With DFT-HSE06, we obtain for a defect pair of a substitutional gallium impurity at the silicon site and a substitutional nitrogen impurity at the oxygen site in low quartz (SiO₂) (charge +1, spin 1/2, about C1 symmetry, nucleus: O with 2 Si at 1.59 to 1.63 Å, 2.72 Å from the atom with the most spin) a ¹⁷O HFC principal value Aii (lowest in magnitude) of -1.84 MHz, an intermediate-magnitude principal value of the ¹⁷O hyperfine tensor of -1.92 MHz, a ¹⁷O A-tensor eigenvalue of largest magnitude of -14.3 MHz and a core contribution to the ¹⁷O Fermi contact term of 3.12 MHz.
Calculations on an iron interstitial in monoclinic HfO₂ (charge +1, spin 3/2, about Ci symmetry, nucleus: O with 4 Hf at 2.16 to 2.26 Å, 3.11 Å from the atom with the most spin, mean of 2 alike) with DFT-HSE06 yield a ¹⁷O HFC principal value Aii (lowest in magnitude) of 1.00 MHz, an intermediate-magnitude principal value of the ¹⁷O hyperfine tensor of 1.41 MHz, a ¹⁷O A-tensor eigenvalue of largest magnitude of 1.58 MHz and a core contribution to the ¹⁷O Fermi contact term of -0.19 MHz.